Calculated properties

RPBE//rev-vdW-DF2 gives CH3C(CH2)N(ads) → CH3CN(ads) + CH2(ads) on mixed-terminated (Ni/Si) NiSi(111) (remark: not checked against measurements) a surface reaction energy ΔE, each adsorbate in its own cell of 0.21 eV.
rev-vdW-DF2 gives the reaction SiHF2* → SiHF* + F* on Ru(0001) (remark: not checked against measurements; a bond is so stretched that an adsorbate may be little more than its pieces) a surface reaction energy ΔE, each adsorbate in its own cell of 0.84 eV.